near-interfacial O-site C in a heterostructure of amorphous Al2O3 on bixbyite-phase In2O3(001), 2.5 Å deep in bixbyite-phase In2O3, relative to interface 1 / HSE06 (remark: one site in one model; shallow levels aren't counted; the defect moves or rebonds away from this site; includes a wider rearrangement of the stack) / stable charge state with the Fermi level at the valence band maximum of bixbyite In2O3 6 e / ground-state defect charge q for εF at the conduction-band minimum of In2O3 (bixbyite) 2 e